Computed values

interstitial O at the Σ3 (112)[1-10] symmetric tilt grain boundary in L12 Al3Sc, one solute atom per 1.64 nm² | DFT (PBEsol) (remark: not checked against measurements) | segregation energy from an interstitial site in bulk Al3Sc (negative if bound) (most stable site): -1.11 eV